Computed values

According to r2SCAN+rVV10//rev-vdW-DF2, an adlayer of Cp on Al/Cu-terminated η2-CuAl(001) (axes b < c < a) (supercell area of 1.23 nm²) (remark: not checked against measurements) has an adlayer formation energy per adsorbate at 5.7/nm², with gaseous CH4 and H2 as reference states of 6.70 eV.